Computed values

Calculations on In₂AgCuCl₈ (space group P4̄, #81) with DFT-PBEsol yield an atomic volume of 28.0 Å³/atom.
With DFT-r2SCAN, we obtain for Hf₃TiN₄ (space group R3̄m, #166) a density of states within about 0.2 eV of the Fermi energy of 0.307 states/eV per atom.
Calculations on Al3P2As (space group I-4m2) with vdW-DF2 yield an elastic stiffness constant C13 of 45.71 GPa, an elastic stiffness constant C33 of 107.7 GPa, an elastic stiffness constant C44 of 56.80 GPa, a polycrystalline Poisson's ratio ν (Hill average) of 0.226, a calculated Vickers hardness (empirical relation) of 6.733 GPa and a speed of sound (longitudinal, polycrystalline) of 6.943 km s⁻¹.
With MACE-MPA-0 (machine-learned potential), we obtain for SnGeSb₄Te₈ (space group C2/m, #12) a compression modulus of 38 GPa.
With HSE03, we obtain for Hg₆S₃Se₂Te (space group P3m1, #156) (cell parameters taken from Cd₆S₃Se₂Te) a theoretical band gap of 0.00 eV.
With RPBE+D3, we obtain for InAuS₃ (space group C2/c, #15) an effective mass of electrons of 0.65 m_e.
Calculations on MgCdSeTe (space group Pmm2) (on the lattice of MgZnSeTe) with DFT-HSE06 yield a theoretical smallest direct gap of 2.367 eV.
With PBE+D3(BJ), we obtain for ZrBr (space group R-3m) (+2.4% biaxial strain in the (0001) plane, other dimensions held) a ⟨v_F⟩ of 1.607 10⁵ m/s, a strain energy per atom of 11.95 meV atom⁻¹ and an avg. in-plane stress (+ = tension) of 3.193 GPa.
With PET-OMat-S (machine-learned potential), we obtain for HfTi6N7 (space group I4/mmm) an atomic volume of 10.0 Å³/atom.
Calculations on AlB₂N₃ (space group C2/m, #12) (at a pressure of 0.5 GPa) with HSE06@PBE yield a theoretical band gap of 4.44 eV.
Calculations on HgZnSSe (space group R3m, #160) with RPBE yield an atomic volume of 25.9 Å³/atom.
With DFT (LDA), we obtain for Cd₃MnTe₄ (space group Pmm2, #25) (biaxial ε_∥ = +3%, (001) plane) a total magnetic moment per atom of 0.00 μB per atom.
Calculations on TaVMoSi₆ (space group P2, #3) with DFT (LDA) yield a theoretical band gap of 0.00 eV.
Calculations on gallium phosphide (biaxial ε_∥ = -1%, (110) plane) with GW (G0W0 from PBE) yield a theoretical smallest direct gap of 2.857 eV. In the lab, unstrained GaP (zincblende, F-43m) shows a smallest direct gap of 2.78 eV (300 K).
With DFT-PBEsol, we obtain for a freestanding sheet of Nb₂SnMoS₈ a density of states within about 0.2 eV of the Fermi energy of 0.412 states/eV per atom.
Calculations on TaSi₄C₅ (space group P3m1, #156) (ε_biax = +1.5% in the (0001) plane, all other strains zero) with GFN1-xTB (tight binding) yield a density of states within about 0.2 eV of the Fermi energy of 0.342 states/eV per atom, a strain energy per atom of 7.112 meV atom⁻¹ and an avg. in-plane stress (+ = tension) of 6.380 GPa.